First-principles data

LuMgAlO4 (Pnma); DFT-HSE06; theoretical band gap: 5.51 eV
SmIr3B (Cm); DFT-PBEsol; formation enthalpy: -0.62 eV atom⁻¹
Sr2GaTaO6 (strontium gallium tantalate) (I4/m), K replacing Sr; r2SCAN, against HSE06's band edges; acceptor CTL w.r.t. VBM: 0.64 eV; deepest defect level measured from the nearest band edge: 0.64 eV
K2MoTeF12 (P1); r2SCAN+rVV10; total magnetic moment per atom: 0.00 μB per atom
RbV7O16 (P1); DFT-r2SCAN; formation enthalpy: -2.53 eV atom⁻¹
NH4Mo3S6·NH3 (P-1); r2SCAN+rVV10; theoretical band gap: 0.39 eV
Ti8Pt8Ge4Si3Sb (I-4m2); DFT-r2SCAN; theoretical density: 9.60 g/cm^3; formation energy with respect to competing phases: 32 meV atom⁻¹; cohesive energy: 5.75 eV atom⁻¹; total DOS at the Fermi energy: 0.51 per eV per atom
Ag2MgSn2Cl8 (Pnn2); DFT-HSE06; theoretical band gap: 3.31 eV
Mo3OsIr3 (P63/m); r2SCAN+rVV10; theoretical density: 17.16 g/cm^3; formation energy with respect to competing phases: 126 meV atom⁻¹; cohesive energy: 7.23 eV atom⁻¹; total DOS at the Fermi energy: 0.71 per eV per atom
TaNb2O7F (Pmmn); DFT-r2SCAN; total magnetic moment per atom: 0.00 μB per atom
CdZn2Sn3N6 (I-42d); r2SCAN+rVV10; shear modulus of elasticity: 60 GPa; E: 158 GPa
CsAgHfTe2S (P21/m); r2SCAN+rVV10; average volume per atom: 30.1 Å3/atom
HfGa (111) surface (Cmcm); DFT-r2SCAN; surface energy: 1.73 J/m2
Zr6AlGe (Fm-3m); DFT-r2SCAN; average volume per atom: 20.6 Å3/atom
Ca3Mg3Te2O12 (Ia-3d); r2SCAN+rVV10; total magnetic moment per atom: 0.00 μB per atom
LaY35UMo5O72 (P1); DFT-PBEsol; total magnetic moment per atom: 0.00 μB per atom